DFT results

r2SCAN meta-GGA gives a pair made of an oxygen vacancy and zinc on the tin site in tetragonal rutile SnO2 (charge 0, atom: Sn with 5 O at 1.95 to 2.04 Å, 2.3 Å from the defect) a ground-state q_Bader(Sn) of 2.48 e and a Δq_Bader(Sn) relative to the pristine bulk of -0.10 e.